DD-PBE0 predicts that interstitial H in amorphous In2O3 (in cells of 150 atoms) (remark: a learned potential made the glass; not checked against measurements; leaves out levels buried in the valence band; some of its traps are shallow in r2SCAN, and may ionise in a larger cell) has a site-to-site standard deviation of the filled KS defect state, q = -1, hydroxyl plus two trapped electrons of 0.28 eV.
DFT-r2SCAN gives an O vacancy in amorphous In-Ga-Sn-Zn oxide (In:Ga:Sn:Zn = 2:1:1:2) (remark: a learned potential made the glass; probably too shallow; leaves out levels buried in the valence band; some of its traps are shallow in r2SCAN, and may ionise in a larger cell) an inter-site standard deviation of the occupied defect-state Kohn-Sham eigenvalue, charge 0 of 0.24 eV.